First-principles data

- clean (110) facet of W, reaction AlEt3 → AlEt2* + Et* (AlEt3 = triethylaluminium) at a full inhibitor layer of butanethiol (bound by BuSH → C4H9S* + ½ H2; 6.1 per nm²), 1.48 nm² cell, gas at 10 Pa: transition-state theory on rev-vdW-DF2//r2SCAN+rVV10 (remark: not checked against measurements; from a constrained structure, not a true saddle; the final products' energy is unknown; with estimated vibrations) log10 of the net rate per site in s⁻¹, ignoring competing reactions (150 °C) -58.2, log10 of the net rate per site in s⁻¹, ignoring competing reactions (250 °C) -47.7, log10 of the net rate per site in s⁻¹, ignoring competing reactions (350 °C) -40.6
- a-SiO₂ slab with 4.1 surface OH per nm², reaction [C4H12NSi]* + CoCp(CO)2 → [C4H12NSi]Co(C5H5)(CO)* + CO (CoCp(CO)2 = dicarbonyl(cyclopentadienyl)cobalt) at a full inhibitor layer of bis(dimethylamino)dimethylsilane (bound by SiMe2(NMe2)2 + H* → SiC4H12N* + C2H7N; 2.1 per nm²), 1.45 nm² cell, gas at 10 Pa: transition-state theory on rev-vdW-DF2//r2SCAN+rVV10 (remark: not checked against measurements; one patch of a glass that a learned potential made; the slab has a lower form; with estimated vibrations) log10 of the net rate per site in s⁻¹, ignoring competing reactions (150 °C) -19.3, log10 of the net rate per site in s⁻¹, ignoring competing reactions (250 °C) -15.7, log10 of the net rate per site in s⁻¹, ignoring competing reactions (350 °C) -13.3
- clean (0001) facet of Ru, reaction HfCl4 → HfCl3* + Cl* at a full inhibitor layer of acetone (bound by acetone → C3H5O* + ½ H2; 4.4 per nm²), 1.57 nm² cell: rev-vdW-DF2//r2SCAN+rVV10 (remark: not checked against measurements; from a constrained structure, not a true saddle; the inhibitors move aside, over an unknown barrier; the top may be a constrained point on the way into the layer) transition-state energy (relative to the separated reactants) -0.47 eV, shift of the transition-state energy by the inhibitor (inhibited less uninhibited surface, each at its best site) 1.86 eV
- a-HfO₂ slab with 6.7 surface OH per nm², reaction C8H17S* + H* → OctSH at a full inhibitor layer of 1-octanethiol (bound by OctSH + OH* → C8H17S* + H2O; 4.2 per nm²), 1.19 nm² cell: transition-state theory on rev-vdW-DF2//r2SCAN+rVV10 (remark: r2SCAN+rVV10 missed its lab check on layers' densities and losses; one patch of a glass that a learned potential made) Arrhenius activation energy of the forward reaction (250 °C) 0.48 eV, log10 of the rate constant of the forward reaction in s⁻¹ (250 °C) 8.8, log10 of the reverse rate constant in s⁻¹ (250 °C) 5.0, Arrhenius activation energy of desorption of the gaseous product (250 °C) 1.30 eV, log10 of the rate constant of desorption of the gaseous product in s⁻¹ (250 °C) 7.5